First-principles data

crystal & case & functional & remark & result \\
\hline
Si(100)-(2×1), with one Cl on each dimer atom & one impact of a neutral 25 eV Ar atom, incident along the normal, on a line that passes 0.51 Å from Cl 1.9 Å above the top and 0.27 Å from Si at the top, slab at 0 K, depths below the host's highest atom, negative above it & r²SCAN molecular dynamics & one trajectory, not a mean & ΔE_pot(t = 1.2 fs) -0.01 eV; ΔE_pot(t = 7.1 fs) 0.08 eV; ΔE_pot(t = 13.1 fs) 1.13 eV; ΔE_pot(t = 19.4 fs) 6.95 eV; ΔE_pot(t = 24.1 fs) 12.24 eV; ΔE_pot(t = 29.8 fs) 8.91 eV \\
rearranged form of amorphous SiO2 with F & one impact of a neutral 5 eV H atom, normally incident, aimed 0.56 Å from F at depth 1.4 Å and 0.92 Å from Si at depth 2.3 Å, substrate temperature 0 K, depths relative to the highest substrate atom, negative above it & r²SCAN molecular dynamics & one trajectory, not a mean; a learned potential made the glass & ΔE_pot(t = 86.6 fs) 0.81 eV \\
(0001) plane of graphite & one impact of a neutral 66 eV Ar atom, incidence along the surface normal, impact parameters of 0.70 Å and 0.72 Å with respect to two first-layer C atoms, surface temperature 0 K, depth counted downward from the top host atom & r²SCAN molecular dynamics & one trajectory, not a mean & ΔE_pot(t = 0.7 fs) -0.02 eV; ΔE_pot(t = 4.4 fs) 0.31 eV; ΔE_pot(t = 8 fs) 3.06 eV; ΔE_pot(t = 11.9 fs) 13.82 eV; ΔE_pot(t = 15.5 fs) 26.71 eV; ΔE_pot(t = 16.5 fs) 28.31 eV \\
H-passivated Si0.5Ge0.5(100)-2×1 (one H on every dimer atom) after an uptake of 0.8 HF/nm² & recoil ejection of F from the surface, single trajectory, F bonded to 1 surface Si atom and 0.76 Å lower than the highest atom, given 8.212 eV of kinetic energy along the outward normal, 1.22 nm² supercell, T = 0 K & r²SCAN molecular dynamics & - & ΔE_pot(t = 6 fs) 0.82 eV; ΔE_pot(t = 12.54 fs) 2.17 eV; ΔE_pot(t = 18.66 fs) 3.22 eV; ΔE_pot(t = 27.06 fs) 4.31 eV; ΔE_pot(t = 37.56 fs) 5.21 eV; ΔE_pot(t = 49.56 fs) 5.84 eV \\
adsorbate-free Pt(111) & one impact of a neutral 14.3 eV Xe atom, impact at 45° to the surface normal on a slab at 0 K, incoming line at perpendicular distances of 1.08 and 1.87 Å from two uppermost Pt atoms, depth positive below the highest host atom and negative above & r²SCAN molecular dynamics & one trajectory, not a mean & ΔE_pot(t = 90.7 fs) 6.01 eV; ΔE_pot(t = 94.8 fs) 6.10 eV; ΔE_pot(t = 133.6 fs) 3.90 eV; ΔE_pot(t = 173.5 fs) 3.82 eV; ΔE_pot(t = 232.6 fs) 4.15 eV; ΔE_pot(t = 272.2 fs) 3.69 eV \\
adsorbate-free W(100) & one impact of a neutral 8 eV He atom, θ = 0° from the surface normal, impact parameter b = 0.55 Å (W, top layer) and 1.49 Å (W, depth 1.5 Å), T_slab = 0 K, depth = 0 at the topmost host atom, negative above & r²SCAN molecular dynamics & one trajectory, not a mean & ΔE_pot(t = 0.7 fs) 0.03 eV; ΔE_pot(t = 4 fs) 0.10 eV; ΔE_pot(t = 7.3 fs) 0.27 eV; ΔE_pot(t = 10.7 fs) 1.28 eV; ΔE_pot(t = 14.4 fs) 6.85 eV; ΔE_pot(t = 16.5 fs) 3.00 eV \\
(100) surface of copper, initially bare, with 3.9 chlorine atoms added per square nanometer & recoil ejection of Cl from the surface, outermost surface Cl, 4-fold coordinated to Cu, one run after a 3.758 eV kick straight out along the normal, lateral cell area 1.01 nm², 0 K & r²SCAN molecular dynamics & the fragment may still share charge with the slab where its flight was stopped & ΔE_pot(t = 13.26 fs) 0.57 eV; ΔE_pot(t = 24.61 fs) 1.26 eV; ΔE_pot(t = 40.57 fs) 2.01 eV; ΔE_pot(t = 60.02 fs) 2.54 eV; ΔE_pot(t = 79.22 fs) 2.81 eV \\
β-Si3N4(10-10) with surface densities of 4.5 nm⁻² for NH2 and 4.5 nm⁻² for NH & recoil ejection of NH2 from the surface, single 5.418 eV recoil event, entire NH2 fragment knocked perpendicularly away from the surface, initially held by 1 N–Si bond with its N atom 0.52 Å lower than the highest atom, lateral cell area 1.32 nm², 0 K & r²SCAN molecular dynamics & - & ΔE_pot(t = 7.01 fs) 1.52 eV; ΔE_pot(t = 15.56 fs) 2.99 eV; ΔE_pot(t = 27.56 fs) 4.06 eV; ΔE_pot(t = 42.56 fs) 4.52 eV; ΔE_pot(t = 60.56 fs) 4.69 eV \\
fluorinated monoclinic HfO2(-111) with 18.3 × 10¹⁴ F atoms/cm² & one impact of a neutral 25 eV Ar atom, normally incident, aimed 1.14 Å from F at height 1.0 Å and 1.30 Å from Hf at depth 0.5 Å, substrate temperature 0 K, depths relative to the highest substrate atom, negative above it & r²SCAN molecular dynamics & one trajectory, not a mean & ΔE_pot(t = 212.1 fs) 9.74 eV \\